DFT results

[hybrid DFT (HSE06)] CuFeHf2 (Fm-3m), (110) slab, 4.5 Å film: N(E) within ~0.2 eV of EF = 0.642 states/eV per atom, spin polarization P close to the Fermi level = 36.31 %, max. atomic spin moment ms = 2.322 Bohr magnetons
[optB88-vdW] Sn2NbS6, nanosheet: N(E) within ~0.4 eV of EF = 0.276 states/eV per atom
[MACE-MPA-0 (machine-learned potential)] Nb5Se4 (I4/m), Zn substituting for Nb (7-fold site), 1 in 15: energy of substitution = 1.40 eV
[DFT-PBEsol] PbLi2Rb2O4 (C2/m), (010) slab, 6.9 Å film: computed Eg (direct) = 0.799 eV
[DFT (r2SCAN)] Ta2La2O5Se2 (I4/mmm), (101) slab, 12.0 Å film: workfunction = 2.19 eV
[DFT-PBEsol] HfLa4As5 (I4), (110) slab, 13.3 Å film: N(E) within ~0.2 eV of EF = 0.270 states/eV per atom
[rVV10] W2Nb2S5Se3 (P1), Cl replacing Se (site 1 of 3), 1 in 6: N(E) within ~0.4 eV of EF = 0.448 states/eV per atom
[HSEsol] LaYGa2 (I4/mmm): computed bandgap energy = 0.00 eV
[vdW-DF-C09] TiSi7C8 (Cm), N substituting for C (site 6 of 8), 1 in 16 (remark: doubtful: the moment doesn't fit the electron count, so bands are partly filled on this k-mesh): M_tot per cell = 0.811 Bohr magnetons, max. atomic spin moment ms = 0.313 Bohr magnetons
[hybrid DFT (HSE06)] Ga4InAs2Sb3 (R3m), P replacing Sb (site 3 of 3), 1 in 9: N(E) within ~0.4 eV of EF = 0.018 states/eV per atom
[HSEsol] MgSbSe2I (C2/m), (100) slab, 6.6 Å film: computed bandgap energy = 1.50 eV
[DFT (r2SCAN)] ZrHf3S2Se6, neutral Hf vacancy (site 1 of 3) in a sheet, 36-atom cell, from the pure elements (remark: doubtful: the cell, or its vacuum, may be too small for this result): formation energy E_f = 8.33 eV
[HSE12s] Ce2N2Se (P-3m1): computed bandgap energy = 2.09 eV
[rVV10] CaAl4 (I4/mmm), La substituting for Ca, 1 in 9 (remark: doubtful: it includes the strain energy of another functional's geometry): energy of substitution = -0.72 eV
[HISS] Ag5La4Ca (P4/mmm), (110) slab, 7.8 Å film: N(E) within ~0.2 eV of EF = 0.713 states/eV per atom
[DFT (LDA)] Al2CuNi (Fm-3m), (110) slab, 10.3 Å film: workfunction = 4.88 eV
[DFT (r2SCAN)] Ag5Sc (P4/mmm), Zn replacing Ag (next to 9 Ag and 1 Sc), 1 in 20: lattice parameter a = 3.430 Å, cell length c = 9.173 Å, mean distance between the dopant and its 10 nearest neighbours = 2.844 Å, per-atom volume change ΔV/V0 = -0.727 %
[DFT (r2SCAN)] LiCaGaN2 (P21/c), (010) surface, 6.9 Å film: E_vac − E_CBM = 2.01 eV
[DFT (r2SCAN)] MoHfO4 (Cmmm) (remark: doubtful: the average over energy may be far from the value at the Fermi level itself, and can even change the other way): N(E) within ~0.4 eV of EF = 0.279 states/eV per atom
[hybrid DFT (HSE06)] AgCsTeS3 (P2_1/c), (001) slab, 4.1 Å film: computed Eg (direct) = 1.396 eV
[DFT-PBEsol] GaAl2Fe6B6 (C2/m): formation energy per atom = -0.41 eV per atom
[optB86b-vdW] SnPd3Ni3Sr2 (P1) (remark: doubtful: it includes the strain energy of another functional's geometry): formation energy per atom = -0.32 eV per atom
[DFT (r2SCAN)] Zn4Cu4Ca (I4/m), (101) slab, 7.6 Å film: workfunction = 4.04 eV
[DFT (r2SCAN)] In2AlGa2P4As (Cm): average bond length from Al to its 4 closest atoms = 2.387 Å, average bond length from Ga to its 4 closest atoms = 2.397 Å
[r2SCAN+D3(BJ)] MoNbS4 (Cm): lattice parameter a = 12.14 Å, b = 3.259 Å, cell length c = 5.657 Å, ρ_calc = 4.764 g/cm^3, mean nearest-neighbour (NN) spacing = 2.418 Å, lattice angle β of the conventional cell = 99.06 degrees
[DFT (r2SCAN)] Ga7P3As2Sb2 (Cm), N replacing P (site 1 of 3), 1 in 9: lattice parameter a = 6.934 Å, b = 4.003 Å, cell length c = 23.09 Å, mean distance between the dopant and its 4 nearest neighbours = 2.086 Å, per-atom volume change ΔV/V0 = -2.344 %
[hybrid DFT (HSE06)] Cu2ZnSnSe2Te2 (Fmm2), Co substituting for Cu, 1 in 8: M_tot per cell = 2.015 Bohr magnetons, max. atomic spin moment ms = 1.939 Bohr magnetons
[DFT (r2SCAN)] Sc3Si5 (P31m), Ga replacing Si (6-fold site), 1 in 15: lattice parameter a = 6.334 Å, cell length c = 3.877 Å, mean distance between the dopant and its 2 nearest neighbours = 2.453 Å, per-atom volume change ΔV/V0 = 0.933 %
[DFT-PBEsol] AlAu4Pd (Amm2): Debye characteristic temperature from elastic data = 183.3 K
[DFT-PBEsol] TaNbW4 (P-3m1): N(E) within ~0.2 eV of EF = 0.426 states/eV per atom, isotropic shear modulus μ (Hill approximation) = 120.9 GPa, E_Hill = 317.1 GPa, second-order elastic constant C11 = 435.3 GPa, second-order elastic constant C12 = 195.7 GPa, second-order elastic constant C13 = 208.6 GPa
[DFT (r2SCAN)] CrNaSe2 (P-3m1), neutral Se vacancy, 36-atom cell, from the pure elements: formation energy E_f = 3.06 eV
[DFT (LDA)] K2Rb2OBr2 (I4/mmm) (remark: doubtful): hole effective mass mh* harmonically averaged over directions = 1.313 m_e